## a-In–Ga–Zn–O with cation ratio In:Ga:Zn = 2:3:1, Ga atom (bonded to 4 O at 1.86 to 1.90 Å), defect-free, quenched sample 3
HSE06 on r2SCAN geometries results
remark: such values missed their lab check; a learned potential made the glass
quadrupole coupling C_Q of ⁷¹Ga: -12.3 MHz

## Sn_3 on bare wz-ZnO(10-10), lowest form found, unreacted with the surface
DFT (PBEsol) results
remark: the same calculation in r2SCAN+rVV10 missed its lab check; rests on an intact structure that is metastable against reacting with the surface
binding energy per atom against isolated adatoms (positive if bound): 0.78 eV
energy to detach one atom as an isolated adatom: 1.42 eV

## splitting of adsorbed SiH<sub>3</sub> into adsorbed SiH<sub>2</sub> and one hydrogen adatom on the silicon-terminated (210) face of HfSi (axis lengths b < c < a)
harmonic transition-state theory on optB88-vdW//rev-vdW-DF2 results
remark: the same calculation in rev-vdW-DF2 missed its lab check on barriers
log10 of the forward rate constant in s⁻¹ (200 °C): 10.9
log10 of the forward rate constant in s⁻¹ (300 °C): 11.3
log10 of the forward rate constant in s⁻¹ (400 °C): 11.6
log10 of the backward rate constant in s⁻¹ (300 °C, per site at unit coverages): 11.2

## orthorhombic Pca2_1 Hf<sub>0.5</sub>Zr<sub>0.5</sub>O<sub>2</sub> with La and Gd on 3.12% and 3.12% of the cation sites and compensating V_O on 1.56% of the O sites, stress-free, one quasi-random Hf15Zr15LaGdO63 cell, uniform polarization reversal through the tetragonal structure
HSE06 on r2SCAN+rVV10 geometries results
remark: 4f levels left out
calculated band gap (at the transition state): 5.1 eV

## cubic gallium phosphide, nearest-neighbor v<sub>Ga</sub>–O<sub>P</sub> pair, charge -2, C3v symmetry, atom: the defect's O, with 3 Ga as neighbours
DFT (r2SCAN) results
remark: the cell may be too small
single-atom (Einstein) wavenumber (stiffest axis, with all other atoms held): 418 cm-1
single-atom (Einstein) wavenumber (middle axis, with all other atoms held): 418 cm-1
single-atom (Einstein) wavenumber (softest axis, with all other atoms held): 266 cm-1

## low-cristobalite SiO<sub>2</sub>(101) carrying 4.9 single (Q³) SiOH groups per 100 Å², reaction O-InMe(dmp)* + H2O → O-In(OH)(dmp)* + CH4 (co-reactant's ligand exchange; following O-H* + InMe2(dmp) → O-InMe(dmp)* + CH4; the grafted In is bonded to one O of the surface; dmp = 3-dimethylaminopropyl), 1.63 nm² cell
transition-state theory on RPBE//r2SCAN+rVV10 results
remark: r2SCAN+rVV10 missed its lab check on barriers
log10 of the rate constant of crossing the barrier in s⁻¹ (from the adsorbed state, 300 °C): 2.1
log10 of the rate constant of crossing the barrier in s⁻¹ (from the adsorbed state, 400 °C): 3.6

## hydroxyl-covered (0001) face of alpha-Al<sub>2</sub>O<sub>3</sub> bearing 15.3 bridged OH groups per square nanometre, surface O atom (bonded to 2 Al, and to B of the adsorbate; 0.1 Å below the adsorbate-free surface's top heavy atom; one of 3 alike) beside the adsorbed product of the step O-H* + (O)2BCl* → (O)3B* + HCl (earlier: BCl3 binds at O-H and loses Cl as HCl, then the grafted group loses Cl as HCl to another O-H), coverage 0.73 per nm²
PBEsol ΔSCF on r2SCAN+rVV10 geometries results
remark: its lab check passed, but had no case like this; the product may have lower forms
core-level O 1s binding energy (from the vacuum level of the adsorbate-free surface, calibrated to one measured line): 535.27 eV
core-level O 1s binding-energy shift (relative to the substrate's own line): 0.93 eV

## isolated slab with 8 metal-atom layers built from bulk P42/nmc Hf<sub>0.5</sub>Zr<sub>0.5</sub>O<sub>2</sub> in the (110) orientation, indexed on a 3.6 × 3.6 × 5.2 Å cell, Hf and Zr in alternate planes, with 2 H2O taken up on each face per 26 Å² cell
PBEsol on r2SCAN+rVV10 geometries results
remark: the same calculation in r2SCAN+rVV10 missed its lab check; the bare film is only metastable; it may have no barrier to the lower form; only metastable
energy change from the bare film (per H2O taken up, negative if favorable): -1.670 eV